First-principles data

the gas-phase dissociation Hf(CH2Ph)Cl3⁺ (rearranged) → HfCl3⁺ + CH2Ph was studied in ωB97M-V//ωB97X-D3(BJ) (remark: not checked against measurements), where its dissociation energy at 0 K equals 3.23 eV.

Within ωB97M-V//ωB97X-D3(BJ), gas-phase bond cleavage in CFClBr⁻ yielding CFBr + Cl⁻ (remark: not checked against measurements) is found to have a dissociation energy at 0 K of 1.18 eV.

the splitting of gaseous TaI⁻ into a neutral tantalum atom and a singly charged iodine anion was studied in ωB97M-V//ωB97X-D3(BJ) (remark: not checked against measurements; includes a large, rough spin-orbit shift; an atom's spin-orbit lowering may be too small), where its dissociation energy at 0 K equals 1.18 eV.

gas-phase bond cleavage in SOF4⁻ yielding SOF3 + F⁻ was studied in ωB97M-V//ωB97X-D3(BJ) (remark: not checked against measurements), where its dissociation energy at 0 K equals 2.75 eV.

Within ωB97M-V//ωB97X-D3(BJ), anion dissociation (TiF3(NH2)⁻ → TiF2(NH2)⁻ + F, gas phase) (remark: not checked against measurements; a ground state's spin is unsure; spin-contaminated) is found to have a dissociation energy at 0 K of 6.39 eV.

Within ωB97M-V//ωB97X-D3(BJ), the gas-phase dissociation GaBr3(OMe2)⁺ → GaBr3 + Me2O⁺ (remark: not checked against measurements) is found to have a dissociation energy at 0 K of 1.29 eV.

Within ωB97M-V//ωB97X-D3(BJ), the gas-phase dissociation ZrCp(OH)3⁺ → Zr(OH)3 + Cp⁺ (remark: not checked against measurements) is found to have a dissociation energy at 0 K of 4.06 eV.

the gas-phase dissociation GaMe2F⁻ → GaMe2 + F⁻ was studied in ωB97M-V//ωB97X-D3(BJ) (remark: not checked against measurements), where its dissociation energy at 0 K equals 2.63 eV.

the gas-phase dissociation Si(NH2)(NMe2)⁺ → Si(NMe2) + NH2⁺ was studied in ωB97M-V//ωB97X-D3(BJ) (remark: not checked against measurements), where its dissociation energy at 0 K equals 7.42 eV.

the gas-phase dissociation RhCp(CO)(SMe2)⁺ → Rh(CO)(SMe2) + Cp⁺ was studied in ωB97M-V//ωB97X-D3(BJ) (remark: not checked against measurements), where its dissociation energy at 0 K equals 5.25 eV.

Within ωB97M-V//ωB97X-D3(BJ), the gas-phase dissociation AlH(NH2)⁻ → Al(NH2) + H⁻ (remark: not checked against measurements) is found to have a dissociation energy at 0 K of 1.86 eV.

the gas-phase dissociation Ge(dmamp)2⁻ (rearranged) → Ge(dmamp)⁻ (rearranged) + dmamp (dmamp: 1-dimethylamino-2-methyl-2-propoxo) was studied in ωB97M-V//ωB97X-D3(BJ) (remark: not checked against measurements; the ion is at best metastable), where its dissociation energy at 0 K equals 3.46 eV.

Within ωB97M-V//ωB97X-D3(BJ), the gas-phase dissociation GeCl2(OMe)⁺ → GeCl(OMe)⁺ + Cl (remark: not checked against measurements) is found to have a dissociation energy at 0 K of 3.45 eV.

the gas-phase dissociation TiOI2⁺ (rearranged) → TiOI + I⁺ was studied in ωB97M-V//ωB97X-D3(BJ) (remark: not checked against measurements; unsure, as CCSD(T) disagrees; includes a large, rough spin-orbit shift), where its dissociation energy at 0 K equals 3.67 eV.

Within ωB97M-V//ωB97X-D3(BJ), loss of I⁺ from gas-phase GeCl3I⁺ leaving neutral GeCl3 (remark: not checked against measurements) is found to have a dissociation energy at 0 K of 2.92 eV.

Within ωB97M-V//ωB97X-D3(BJ), the gas-phase dissociation TiCpF3⁺ → TiF3 + Cp⁺ (remark: not checked against measurements) is found to have a dissociation energy at 0 K of 1.92 eV.

the gas-phase dissociation InMe(Me-amd)⁺ → InMe⁺ + Me-amd (Me-amd: N,N'-dimethylacetamidinato) was studied in ωB97M-V//ωB97X-D3(BJ) (remark: not checked against measurements), where its dissociation energy at 0 K equals 3.96 eV.

Within ωB97M-V//ωB97X-D3(BJ), the gas-phase dissociation TaF4(OSiMe3)⁺ (rearranged) → TaF3(OSiMe3) + F⁺ (remark: not checked against measurements) is found to have a dissociation energy at 0 K of 13.92 eV.

Within ωB97M-V//ωB97X-D3(BJ), loss of Cl⁺ from gas-phase MoCl4⁺ leaving neutral MoCl3 (remark: not checked against measurements) is found to have a dissociation energy at 0 K of 7.31 eV.

Within ωB97M-V//ωB97X-D3(BJ), the gas-phase dissociation SiH2(NsBu2)⁻ → SiH2⁻ + NsBu2 (remark: not checked against measurements) is found to have a dissociation energy at 0 K of 3.04 eV.

Within ωB97M-V//ωB97X-D3(BJ), the splitting of PCl2(NCO)⁺ in vacuum into neutral PCl2 and the NCO cation (remark: not checked against measurements) is found to have a dissociation energy at 0 K of 5.73 eV.

Within ωB97M-V//ωB97X-D3(BJ), the gas-phase dissociation SiH(NEt2)2⁺ → Si(NEt2)2 + H⁺ (remark: not checked against measurements) is found to have a dissociation energy at 0 K of 10.13 eV.

Within ωB97M-V//ωB97X-D3(BJ), the gas-phase dissociation SiH3(nBu)⁺ → SiH2(nBu) + H⁺ (remark: not checked against measurements) is found to have a dissociation energy at 0 K of 7.92 eV.

Within ωB97M-V//ωB97X-D3(BJ), anion dissociation (TiCl3(NSi2H6)⁻ → TiCl2(NSi2H6)⁻ + Cl, gas phase) (remark: not checked against measurements) is found to have a dissociation energy at 0 K of 4.70 eV.

gas-phase bond cleavage in VO2(OH)⁻ yielding VO(OH) + O⁻ was studied in ωB97M-V//ωB97X-D3(BJ) (remark: not checked against measurements; unsure, as CCSD(T) disagrees), where its dissociation energy at 0 K equals 6.39 eV.

Within ωB97M-V//ωB97X-D3(BJ), gas-phase bond cleavage in SOBr2⁻ yielding SBr2 + O⁻ (remark: not checked against measurements) is found to have a dissociation energy at 0 K of 5.33 eV.

the gas-phase dissociation GaMe(hfac)⁻ → Ga(hfac) + CH3⁻ (hfac: hexafluoroacetylacetonato) was studied in ωB97M-V//ωB97X-D3(BJ) (remark: not checked against measurements; a ground state's spin is unsure), where its dissociation energy at 0 K equals 2.88 eV.

Within ωB97M-V//ωB97X-D3(BJ), the gas-phase dissociation SnH2(OMe)2⁻ → SnH(OMe)2⁻ + H (remark: not checked against measurements) is found to have a dissociation energy at 0 K of 0.88 eV.

Within ωB97M-V//ωB97X-D3(BJ), anion dissociation (LaCl2⁻ → LaCl⁻ + Cl, gas phase) (remark: not checked against measurements) is found to have a dissociation energy at 0 K of 5.57 eV.

Within ωB97M-V//ωB97X-D3(BJ), the gas-phase dissociation Ga(MeCp)⁺ → Ga⁺ + MeCp (remark: not checked against measurements) is found to have a dissociation energy at 0 K of 1.58 eV.

the H⁻ + NBr dissociation channel of the weakly bound gas-phase adduct NHBr⁻ was studied in ωB97M-V//ωB97X-D3(BJ) (remark: not checked against measurements), where its dissociation energy at 0 K equals 4.27 eV.

Within ωB97M-V//ωB97X-D3(BJ), gas-phase bond cleavage in AsO2F⁻ yielding AsOF + O⁻ (remark: not checked against measurements) is found to have a dissociation energy at 0 K of 4.00 eV.